First-principles data

compound & symmetry & system & theory & remark & result \\
\hline
CaCu3O4 & Cmmm & -1.5% uniaxial strain along [010] & WC & - & average DOS within approximately ±0.2 eV of the Fermi level 0.376 states/eV per atom; largest on-site spin moment 0.000 Bohr magnetons \\
ScPt2Co & P4/mmm & - & DFT-LDA & - & cell volume per atom 14.1 Å³ per atom \\
VPtS$_{4}$ & P-3m1 & - & r2SCAN+rVV10 & - & largest on-site spin moment 1.297 Bohr magnetons \\
C$_{6}$H$_{8}$Cl$_{2}$N$_{2}$Ni & P2/c & - & rVV10 & without LO-TO splitting & highest-frequency Γ mode without LO–TO splitting 3230 1/cm \\